Calculations on the Si⁰–Si²⁺–O diffusion pathway for oxygen at the interface between (001) silicon and SiO$_2$ (charge state +1, model B, entry 35: Si–Si = 2.42 Å, Si–O–Si = 145°) with PET-MAD (a learned potential) yield an E$_f$ (relative to the atom in c-Si and the same-charge host) of -1.59 eV and an E$_m$ of 6.23 eV. With HSE06 (VASP, on relaxed structures), we obtain for B hopping along Si²⁺-O-Sn(for Si³⁺) at a Si(001)/SiO2 interface, model B (across 19: Si-O-Si 148°) at -1.2% strain with charge +1 an E$_f$ (relative to the atom in c-Si and the same-charge host) of 0.845 eV and a ΔE of the hop of -0.179 eV. With HSE06 (CP2K, on relaxed structures), we obtain for F migration along Ge–O–Si³⁺ (Ge on a Si³⁺ site) at the Si(110)/SiO$_2$ interface in charge state -1 (model D, across bridge 13, Si–O–Si angle 137°) an E$_f$ (relative to the atom in c-Si and the same-charge host) of -2.17 eV and an E$_m$ of 1.85 eV. Calculations on neon hopping along the O-Si⁴⁺-O unit at site 16, with Si-O-Si bond angles of 143° and 152°, at the +2.0%-strained SiO$_2$/Si(001) interface (model B, net charge +1) with HSE06 (VASP, on a learned potential's structure) yield an E$_f$ (relative to the atom in c-Si and the same-charge host) of -2.74 eV and an E$_m$ of 0.22 eV.